## Zr2CrB2 (zirconium chromium boride) [P4/mbm]
PBE results
remark: not the ground state
lowest zone-centre optic mode frequency (negative when imaginary): 116.2 cm⁻¹

## Sc2GaN3 (scandium gallium nitride) [Immm]
LDA results
lowest zone-centre optic mode frequency (negative when imaginary): 124.2 cm⁻¹

## MoSn3S8 (molybdenum tin sulfide) [R-3m]
PET-MAD-S 1.6 (machine-learned potential) results
lowest zone-centre optic mode frequency (negative when imaginary): 46.80 cm⁻¹

## Be3ZnO4 (beryllium zinc oxide) [Amm2]
PBE results
lowest zone-centre optic mode frequency (negative when imaginary): 109.7 cm⁻¹
average high-frequency dielectric constant: 3.331

## W2MoS6 (tungsten molybdenum sulfide) [P3m1], +1.5% (0001) biaxial strain
PET-MAD-S 1.6+D3(BJ) (machine-learned potential) results
lowest zone-centre optic mode frequency (negative when imaginary): 22.63 cm⁻¹

## Ti3Al [P63/mmc], +1.2% shear strain between [0001] and [1-100]
r2SCAN results
lowest zone-centre optic mode frequency (negative when imaginary): 155.3 cm⁻¹

## Rh-Al compound RhAl3 [Pm-3m]
PBE results
lowest zone-centre optic mode frequency (negative when imaginary): 129.9 cm⁻¹

## wurtzite CdS
PBE results
lowest zone-centre optic mode frequency (negative when imaginary): 43.41 cm⁻¹

## Sc2BiAlO6 (scandium bismuth aluminum oxide) [P-6m2]
SevenNet-l3i5 (machine-learned potential) results
lowest zone-centre optic mode frequency (negative when imaginary): -217.2 cm⁻¹

## Sb2SeTe2, two-dimensional structure
LDA results
lowest zone-centre optic mode frequency (negative when imaginary): 51.73 cm⁻¹

## Ni-Cu-In compound Ni3Cu3In2 [R-3m]
PBE results
lowest zone-centre optic mode frequency (negative when imaginary): 44.96 cm⁻¹

## GaAl2As3 (gallium aluminum arsenide) [Imm2]
GFN1-xTB (tight binding) results
lowest zone-centre optic mode frequency (negative when imaginary): 61.34 cm⁻¹

## Cd2ZnTe3 (cadmium zinc telluride) [Imm2]
LDA results
lowest zone-centre optic mode frequency (negative when imaginary): 37.38 cm⁻¹

## Ti4C3N [Pm-3m], uniaxial ε_[001] = +3%, ε_⊥ = 0
GFN1-xTB (tight binding) results
lowest zone-centre optic mode frequency (negative when imaginary): 195.0 cm⁻¹

## ordered Ge0.25Si0.75 [P3m1], -3% (0001) biaxial strain
r2SCAN results
lowest zone-centre optic mode frequency (negative when imaginary): 93.17 cm⁻¹

## LaSO [Cmce], uniaxial strain ∥ [100]: +1.5%
PBEsol results
lowest zone-centre optic mode frequency (negative when imaginary): 40.93 cm⁻¹

## Mn2ZrTiO6 [R3]
SevenNet-l3i5 (machine-learned potential) results
lowest zone-centre optic mode frequency (negative when imaginary): 137.5 cm⁻¹

## BaSrHf2O6 (barium strontium hafnium oxide) [Fm-3m]
PBEsol results
lowest zone-centre optic mode frequency (negative when imaginary): -127.4 cm⁻¹

## ordered CoGe0.5Si0.5 [P2_1], uniaxial strain ∥ [001]: +2.4%
PET-MAD-S 1.6+D3(BJ) (machine-learned potential) results
lowest zone-centre optic mode frequency (negative when imaginary): 117.8 cm⁻¹

## ordered CdTe0.5S0.5 [P-4m2]
BLYP results
lowest zone-centre optic mode frequency (negative when imaginary): 46.85 cm⁻¹

## Ga7InTe3Se5 [P3m1]
PBE+D3(BJ) results
lowest zone-centre optic mode frequency (negative when imaginary): 12.26 cm⁻¹

## tiemannite (HgSe), +3% (001) biaxial strain
PET-OMAD-S (machine-learned potential) results
lowest zone-centre optic mode frequency (negative when imaginary): 113.9 cm⁻¹

## Mg2CdZnO4 [Pm]
PBEsol results
lowest zone-centre optic mode frequency (negative when imaginary): 75.08 cm⁻¹

## ordered CdS0.5Se0.5 [P3m1], cell parameters taken from Hg2SSe
PET-OMat-S (machine-learned potential) results
lowest zone-centre optic mode frequency (negative when imaginary): 41.89 cm⁻¹